Simulation summary

PdPtFeMn (Pmmm), 10 GPa | r2SCAN meta-GGA | density of states within about 0.4 eV of the Fermi level: 0.518 states/eV per atom | largest spin moment on one atom: 3.880 μB
W2VN3 (R32), R32 atomic arrangement with 58% mixed pairs | RPBE | density of states within about 0.4 eV of the Fermi level: 0.491 states/eV per atom